| formula | symmetry | system | method | remark | result |
|---|---|---|---|---|---|
| wolframite-type MoMgO₄ | - | - | r²SCAN+rVV10 | doubtful | hole mass (harmonic mean over directions) 2.809 m_e |
| Cu₂Ti(10-10) surface | #191 | 14.5 Å film | DFT-PBEsol | - | work function 4.86 eV |
| SiGe₇ | #38 | - | GFN1-xTB (tight binding) | - | highest zone-centre vibration of the computed cell 323.2 cm⁻¹; energy of mixing from Si and Ge in the I4/mmm structure -20.85 meV/atom |
| Ni₂CoRu | #187 | - | DFT (LDA) | - | density of states within about 0.4 eV of the Fermi level 1.381 states/eV per atom; spin polarisation near the Fermi level -28.76 %; largest spin moment on one atom 1.691 μB |
| InPd₅Se | #123 | - | DFT (r2SCAN) | - | density of states within about 0.4 eV of the Fermi level 0.413 states/eV per atom |
| AuCs₃Ge₄(100) surface | #59 | 10.7 Å film | hybrid DFT (HSE06) | - | calculated smallest direct gap 0.556 eV |
| W₅Ta₃ | #229 | - | r²SCAN+SOC | - | density of states within about 0.4 eV of the Fermi level 0.537 states/eV per atom |
| CuTi₃ | #223 | neutral Cu vacancy, 32-atom cell | DFT (r2SCAN) | - | density of states within about 0.4 eV of the Fermi level 1.173 states/eV per atom |
| TaNiP | Pnma | (010) surface, 3.6 Å film | HISS+SOC | - | work function 4.55 eV |
| Ag₅Zr₃(110) surface | #123 | 4.7 Å film | DFT-PBEsol | - | calculated band gap 0.00 eV |
| Zn₂IrSr(11-20) surface | #166 | 4.3 Å film | DFT (r2SCAN) | - | work function 3.09 eV |
| TaTi3V6W2 | R3m | - | DFT-PBEsol | - | volume 15.0 Å³ per atom |
| Pb₄Zr₃HfMg₈ | #139 | - | rev-vdW-DF2 | - | density of states within about 0.4 eV of the Fermi level 0.505 states/eV per atom |
| Al₂PAs(110) surface | #122 | 7.9 Å film | DFT-PBEsol | - | calculated band gap 1.17 eV |
| GaAl5As2Sb4 | P3m1 | Mg substituting for Ga, 1 in 4 | hybrid DFT (HSE06) | doubtful: a missing or small moment may come from starting with too little spin, or none | net spin moment of the cell 0.000 μB; largest spin moment on one atom 0.000 μB |
| TiZr₂S₆ | #164 | neutral interstitial Cu atom, 36-atom cell, from the pure elements | r²SCAN+D3(BJ) | - | defect formation energy 0.08 eV |